First-principles data

PBEsol on r²SCAN geometries run on W [Pm-3n], dissolved K (remark: the same calculation in r2SCAN missed its lab check on differences between solutes) finished: equilibrium activation energy of diffusion by vacancies, from its most stable site = 5.38 eV